Formula, Case, Functional, Remark, Result
amorphous InGaZnO4, "O atom (bonded to 2 In, 1 Ga and 1 Zn; 2.81 Å from the defect) at interstitial H (charge +1; as a hydroxyl; nearest metals Ga at 2.5 Å, In at 2.7 Å, In at 2.8 Å, Ga at 3.1 Å and In at 3.1 Å)", LAK on r²SCAN geometries, such values missed their lab check; a learned potential made the glass, electric quadrupole coupling constant C_Q of the O-17 nucleus 2.12 MHz
a-In-Ga-O (cation ratio In:Ga = 2:1), "O atom (bonded to 2 In and 2 Ga; 3.65 Å from the defect) at an O vacancy holding two H (charge +2; as one H on metal and a hydroxyl; the missing O was bonded to 4 In; nearest metals In at 2.1 Å, In at 2.2 Å, In at 2.3 Å, In at 2.6 Å and In at 3.6 Å)", r²SCAN, such values missed their lab check; a learned potential made the glass, electric quadrupole coupling constant C_Q of the O-17 nucleus -2.47 MHz; electric-field-gradient (EFG) asymmetry η 0.79